Computed values

ωB97M-V/SMD//B3LYP-D4 with no outer waters gives aqueous-phase [CeF3(OH)(H2O)3] (pentagonal-bipyramidal environment, total spin 0) an IAO charge on Ce of 1.36 e, a mean IAO ligand charge ⟨q(F)⟩ of -0.51 e, an IAO charge on the hydroxide ligand of -0.34 e, an average net charge per water ligand from IAO population analysis of 0.17 e and a partial charge on the most positive H atom from intrinsic atomic orbital analysis of 0.430 e.